compound & space group & theory & remark & E_f [eV per atom] & measured \\
\hline
AuLiO2 & C2/m & DFT (LDA) & doubtful: it includes the strain energy of another functional's geometry & -1.09 & - \\
Bi2GaIn & I-42d & PBEsol+D3(BJ) & doubtful: it includes the strain energy of another functional's geometry & 0.15 & - \\
CsPO3 & Immm & DFT-PBEsol & - & -2.24 & CsPO3 (phase not stated): formation enthalpy = -296.7 kcal/mol (298 K) \\
ZrTiAs2 & P-6m2 & MS-PBEl & - & -1.08 & - \\
Br2IIn & P6_3/mmc & MACE-MPA-0 (machine-learned potential) & doubtful: it relaxed to a cell whose proportions differ from the given one's by over 8% & -0.57 & - \\
AuCuRuV & Pmmm & WC & doubtful: it includes the strain energy of another functional's geometry & 0.03 & - \\
Be2CdS5Zn2 & R3m & DFT-r2SCAN & - & -0.97 & - \\
ilmenite-type zinc metatitanate & R-3 & DFT-HSE06 & - & -2.54 & formation enthalpy = -309.1 kcal/mol, or -2.681 eV/atom (298 K) \\
RaMg2SeS2 & Immm & DFT-r2SCAN & - & -1.84 & - \\
Hf3Zr & Pm-3m & MACE-MPA-0 (machine-learned potential) & - & 0.06 & - \\
Ga2Sc & P6/mmm & DFT (LDA) & - & -0.64 & - \\
Al6N3PAs2 & P31m & DFT-HSE06 & - & -0.63 & - \\
BaCaO6Pt2 & Amm2 & DFT (LDA) & doubtful: it includes the strain energy of another functional's geometry & -1.89 & - \\
I4PbRb2 & C2/m & DFT-PBEsol & - & -1.29 & - \\
NSY2 & R3m & BEEF-vdW & - & -1.84 & - \\
AlInSc & F-43m & SevenNet-l3i5 (machine-learned potential) & - & -0.22 & - \\
CrO6Sn2Zn & R3 & DFT-r2SCAN & - & -1.73 & - \\
Mg2S3TeZn2 & R3m & DFT-r2SCAN & - & -1.09 & - \\
MgS4Zn3 & P-43m & vdW-DF3-opt2 & - & -1.06 & - \\
AlBaSiSrZn2 & P3m1 & DFT-PBEsol & - & -0.28 & - \\
Hg3Sb2BrCl & P1 & HSE06+D3(BJ) & - & -0.31 & - \\
AlGaTe2 & P-6m2 & r2SCAN+D3(BJ) & - & -0.42 & - \\
GeLaNi & I4_1md & PET-OMat-S (machine-learned potential) & - & -0.73 & - \\
CuIn2AsSe2 & I-4m2 & PBEsol+SOC & doubtful: it includes the strain energy of another functional's geometry & -0.32 & - \\